Calculated properties

## trigonal Cu3 S2 Tl1 (P-3m1)
r2SCAN+rVV10 results
mass density: 5.77 g/cc
energy above the lowest-energy combination of other phases: 56 meV/atom
crystal binding energy relative to isolated atoms: 3.72 eV per atom

## TaWSe4 (P-3m1)
r2SCAN+D4 results
shear modulus G: 30 GPa
modulus of elasticity: 74 GPa

## monoclinic Al1 In1 O4 Zn1 (P2/m)
HSE06 hybrid DFT results
calculated electronic band gap: 3.5 eV

## rhombohedral Ca2 Co17 (R-3m)
r2SCAN meta-GGA results
calculated electronic band gap: 0.0 eV

## hexagonal As2 Cs1 Pa1 (P6₃/mmc)
r2SCAN meta-GGA results
formation energy: -1.0 eV per atom

## Sr2Cu2CdTiS6 (P21/c)
r2SCAN meta-GGA results
formation energy: -1.4 eV per atom

## MgPt8 (I4/mmm)
r2SCAN meta-GGA results
atomic volume: 15 Å³ per atom

## orthorhombic Lu2 Ni1 Sn6 (Cmmm), (151) surface, spin-paired calculation
r2SCAN meta-GGA results
E_vac − E_F: 4.2 eV

## monoclinic Ga1 Te3 Tm4 (P2/c)
DFT (PBEsol) results
shear modulus G: 37 GPa
modulus of elasticity: 93 GPa

## cubic Ag12 Sc1 (Im-3), (100) surface
r2SCAN meta-GGA results
γ_surf: 1.0 J m⁻²

## tetragonal Pb1 Se4 Sr3 (I4/mmm), (101) surface
r2SCAN+rVV10 results
γ_surf: 0.6 J m⁻²

## cubic Mg15 O16 Zn1 (F-43m)
r2SCAN0 results
magnetization M: 0.0 μ_B/atom

## orthorhombic Ge1 Sc1 (Cmcm)
DFT (PBEsol) results
formation energy: -0.9 eV per atom

## monoclinic Ba1 N6 Zr4 (P2/m), (001) surface
r2SCAN meta-GGA results
ionization potential (IP): 1.5 eV

## rhombohedral Al1 Ga1 Ge2 Se1 Te1 (R3m)
r2SCAN+rVV10 results
atomic volume: 26 Å³ per atom

## rhombohedral Ba2 H2 O2 Pb4 S5 (R-3m)
vdW-DF3-opt2 results
mass density: 6.17 g/cc
energy above the lowest-energy combination of other phases: 27 meV/atom

## tetragonal Cd1 Mg4 Te5 (I4/m)
HSE06+D3 results
calculated electronic band gap: 0.6 eV

## monoclinic Cs2 O10 Sc2 Ti3 (C2/c), (100) surface
r2SCAN+U+rVV10 results
ionization potential (IP): 2.7 eV

## rhombohedral Ge1 O12 Sr4 Ti3 (R-3m)
r2SCAN meta-GGA results
mass density: 5.40 g/cc
energy above the lowest-energy combination of other phases: 4 meV/atom
crystal binding energy relative to isolated atoms: 6.18 eV per atom

## monoclinic Ag2 Pt1 (C2/m), (001) surface
r2SCAN+rVV10 results
E_vac − E_F: 5.0 eV

## triclinic H1 In2 K5 Li1 N1 S5 (P1)
r2SCAN+rVV10 results
calculated electronic band gap: 2.6 eV

## monoclinic Os1 Rh3 W2 (P2/c)
r2SCAN meta-GGA results
magnetization M: 0.0 μ_B/atom

## orthorhombic Ni1 O3 Se1 (Pnma), (001) surface
HSE06, as a correction to r2SCAN+U+rVV10 results
HSE06 depth of the valence band maximum below the vacuum level: 7.09 eV
electron affinity χ of the lowest-energy surface calculated with HSE06: 2.64 eV

## Li2Zn11Ni9Mn2O24 (P-3m1)
r2SCAN+U results
remark: the magnetic order is undecided
largest site-resolved magnetic moment: 4.20 μ_B
saturation magnetic polarisation J_s: 0.05 T
energetic preference for ferromagnetism over the lowest-lying alternative ordering: -7 meV per magnetic atom